Computed values

Calculations on HfCl4 adsorbed on a full inhibitor layer of 1,3-dimethylimidazol-2-ylidene (bound by IMe → C5H7N2* + ½ H2; 3.8 per nm²) on bare (0001) face of ruthenium (surface cell area 1.57 nm²) with r2SCAN+rVV10 (remark: not checked against measurements) yield a molecular adsorption energy (negative if bound) of -0.51 eV.